Li2TeS3 (Cc) | PET-OMAD-S (machine-learned potential) | Voigt–Reuss–Hill shear modulus 24.28 GPa | VRH Young's modulus 58.55 GPa | Poisson's ratio (Voigt–Reuss–Hill average) 0.206 | longitudinal wave velocity of the polycrystalline aggregate 4.338 km s⁻¹ | v_t (polycrystal) 2.641 km s⁻¹ | Debye temperature (elastic) 326.1 K
Sn13C (I-4m2) | PET-OMat-S (machine-learned potential) | Voigt–Reuss–Hill shear modulus 19.44 GPa | VRH Young's modulus 50.11 GPa | elastic constant C11 66.14 GPa | elastic constant C12 21.94 GPa | elastic constant C13 30.85 GPa | elastic constant C33 55.74 GPa
Sr2TeBr2 (No. 166) | MACE-MPA-0+D3(BJ) (machine-learned potential) | Voigt–Reuss–Hill shear modulus 6.86 GPa | VRH Young's modulus 17.65 GPa | elastic constant C11 37.33 GPa | elastic constant C12 11.61 GPa | elastic constant C13 8.80 GPa | elastic constant C33 11.77 GPa
La2AuCu (No. 225) | MACE-MPA-0 (machine-learned potential) | Voigt–Reuss–Hill shear modulus 16.58 GPa | VRH Young's modulus 45.25 GPa | elastic constant C11 75.88 GPa | elastic constant C12 45.47 GPa | elastic constant C44 17.57 GPa | Poisson's ratio (Voigt–Reuss–Hill average) 0.364
Zr5Zn (No. 123) | PET-MAD-S 1.6 (machine-learned potential) | Voigt–Reuss–Hill shear modulus 24.41 GPa | VRH Young's modulus 66.49 GPa | elastic constant C11 119.5 GPa | elastic constant C12 47.37 GPa | elastic constant C13 75.88 GPa | elastic constant C33 86.27 GPa
Al8As3N5 (No. 119) | PET-OMat-S (machine-learned potential) | Voigt–Reuss–Hill shear modulus 49.91 GPa | VRH Young's modulus 131.1 GPa | ω_max(Γ) of the simulation cell 589.3 cm^-1 | energy of mixing ΔE_mix (reference states: AlAs and AlN, both in space group F-43m) 403.8 meV per atom | Poisson's ratio (Voigt–Reuss–Hill average) 0.314 | estimated Vickers hardness (empirical correlation) 7.536 GPa
ZnTlInSnP4 (I-4) | PBEsol | Voigt–Reuss–Hill shear modulus 34.18 GPa | VRH Young's modulus 87.51 GPa | ω_max(Γ) of the simulation cell 339.6 cm^-1 | energy of mixing ΔE_mix (reference states: ZnIn2SnP4 and ZnTl2SnP4, both in space group I-42m) 0.601 meV per atom | Poisson's ratio (Voigt–Reuss–Hill average) 0.280 | longitudinal wave velocity of the polycrystalline aggregate 4.559 km s⁻¹
Mg2Pb3S3Se2 (R-3m) | PET-MAD-S 1.6 (machine-learned potential) | Voigt–Reuss–Hill shear modulus 30.31 GPa | VRH Young's modulus 77.53 GPa | elastic constant C11 89.98 GPa | elastic constant C12 37.93 GPa | elastic constant C13 42.71 GPa | elastic constant C33 101.3 GPa
CuIn3As2S2 (P-4m2) | SevenNet-l3i5 (machine-learned potential) | Voigt–Reuss–Hill shear modulus 22.76 GPa | VRH Young's modulus 60.35 GPa | elastic constant C11 95.78 GPa | elastic constant C12 32.51 GPa | elastic constant C13 47.68 GPa | elastic constant C33 73.42 GPa
Si2CSn (No. 42) | BEEF-vdW | Voigt–Reuss–Hill shear modulus 55.09 GPa | VRH Young's modulus 137.4 GPa | Poisson's ratio (Voigt–Reuss–Hill average) 0.247 | longitudinal wave velocity of the polycrystalline aggregate 6.352 km s⁻¹ | v_t (polycrystal) 3.683 km s⁻¹ | Debye temperature (elastic) 455.2 K
K2InGaH4 (No. 38) | PBEsol | Voigt–Reuss–Hill shear modulus 10.93 GPa | VRH Young's modulus 27.36 GPa | ω_max(Γ) of the simulation cell 1580 cm^-1 | energy of mixing ΔE_mix (reference states: KGaH2 and KInH2, both in space group Cmcm) 4.388 meV per atom | Poisson's ratio (Voigt–Reuss–Hill average) 0.251 | longitudinal wave velocity of the polycrystalline aggregate 3.386 km s⁻¹
Zn5S4Te (I-4) | SevenNet-l3i5 (machine-learned potential) | Voigt–Reuss–Hill shear modulus 25.36 GPa | VRH Young's modulus 67.12 GPa | elastic constant C11 90.69 GPa | elastic constant C12 46.07 GPa | elastic constant C13 53.11 GPa | elastic constant C33 84.54 GPa
Ca2Pd2Ru2SiGe3 (No. 5) | PET-OMat-S (machine-learned potential) | Voigt–Reuss–Hill shear modulus 53.38 GPa | VRH Young's modulus 136.1 GPa | ω_max(Γ) of the simulation cell 338.7 cm^-1 | energy of mixing ΔE_mix (reference states: CaPdRuGe2 and CaPdRuSi2, both in space group I-4m2) -0.121 meV per atom | Poisson's ratio (Voigt–Reuss–Hill average) 0.274 | longitudinal wave velocity of the polycrystalline aggregate 5.046 km s⁻¹
LaCuSi2 (No. 166) | PET-OMAD-S (machine-learned potential) | Voigt–Reuss–Hill shear modulus 26.62 GPa | VRH Young's modulus 72.80 GPa | elastic constant C11 129.7 GPa | elastic constant C12 86.16 GPa | elastic constant C13 58.82 GPa | elastic constant C33 156.9 GPa
InGa3S4 (Pm) | PET-OMAD-S (machine-learned potential) | Voigt–Reuss–Hill shear modulus 19.90 GPa | VRH Young's modulus 47.96 GPa | ω_max(Γ) of the simulation cell 372.0 cm^-1 | energy of mixing ΔE_mix (reference states: InS and GaS, both in space group Pnnm) 10.72 meV per atom | Poisson's ratio (Voigt–Reuss–Hill average) 0.205 | longitudinal wave velocity of the polycrystalline aggregate 3.481 km s⁻¹
TiSnPt2S7Te (No. 8) | PBEsol | Voigt–Reuss–Hill shear modulus 25.48 GPa | VRH Young's modulus 65.11 GPa | ω_max(Γ) of the simulation cell 411.0 cm^-1 | energy of mixing ΔE_mix (reference states: Sn2Pt2S7Te and Ti2Pt2S7Te, both in space group Cm) 14.26 meV per atom | Poisson's ratio (Voigt–Reuss–Hill average) 0.278 | longitudinal wave velocity of the polycrystalline aggregate 3.736 km s⁻¹
BaSrMg4In2Ga2 (No. 38) | PET-MAD-S 1.6 (machine-learned potential) | Voigt–Reuss–Hill shear modulus 22.15 GPa | VRH Young's modulus 55.28 GPa | ω_max(Γ) of the simulation cell 226.4 cm^-1 | energy of mixing ΔE_mix (reference states: BaMg2InGa and SrMg2InGa, both in space group I4mm) 4.554 meV per atom | Poisson's ratio (Voigt–Reuss–Hill average) 0.247 | longitudinal wave velocity of the polycrystalline aggregate 3.941 km s⁻¹
In6N2AsPSb2 (No. 8) | PET-OMAD-S (machine-learned potential) | Voigt–Reuss–Hill shear modulus 16.72 GPa | VRH Young's modulus 45.84 GPa | ω_max(Γ) of the simulation cell 472.8 cm^-1 | energy of mixing ΔE_mix (reference states: In3NAsSb and In3NPSb, both in space group P3m1) 0.404 meV per atom | Poisson's ratio (Voigt–Reuss–Hill average) 0.371 | longitudinal wave velocity of the polycrystalline aggregate 3.708 km s⁻¹
ReAlSn (No. 129) | PET-OMAD-S (machine-learned potential) | Voigt–Reuss–Hill shear modulus 103.4 GPa | VRH Young's modulus 255.4 GPa | elastic constant C11 278.6 GPa | elastic constant C12 114.0 GPa | elastic constant C13 109.2 GPa | elastic constant C33 231.6 GPa
CuAu-ordered CuInTe2 (P-4m2) | r2SCAN | Voigt–Reuss–Hill shear modulus 21.58 GPa | VRH Young's modulus 56.50 GPa | elastic constant C11 82.99 GPa | elastic constant C12 24.35 GPa | elastic constant C13 40.21 GPa [experiment: CuInTe2 (chalcopyrite, I-42d): Young's modulus 64 GPa (ultrasound)]
CsLi2Cl2I (P21/m) | PBEsol | Voigt–Reuss–Hill shear modulus 3.38 GPa | VRH Young's modulus 8.95 GPa | Poisson's ratio (Voigt–Reuss–Hill average) 0.324 | longitudinal wave velocity of the polycrystalline aggregate 2.038 km s⁻¹ | v_t (polycrystal) 1.041 km s⁻¹
PdAs2 (No. 15) | PBEsol | Voigt–Reuss–Hill shear modulus 43.89 GPa | VRH Young's modulus 113.3 GPa | Poisson's ratio (Voigt–Reuss–Hill average) 0.290 | longitudinal wave velocity of the polycrystalline aggregate 4.493 km s⁻¹ | v_t (polycrystal) 2.442 km s⁻¹
SrZn2P2 (No. 139) | PET-OMat-S (machine-learned potential) | Voigt–Reuss–Hill shear modulus 21.47 GPa | VRH Young's modulus 56.99 GPa | elastic constant C11 133.0 GPa | elastic constant C12 15.08 GPa | elastic constant C13 26.13 GPa | elastic constant C33 96.75 GPa
Ta2NbIr (No. 131) | SevenNet-l3i5 (machine-learned potential) | Voigt–Reuss–Hill shear modulus 39.24 GPa | VRH Young's modulus 111.5 GPa | elastic constant C11 304.2 GPa | elastic constant C12 195.7 GPa | elastic constant C13 191.5 GPa | elastic constant C33 329.7 GPa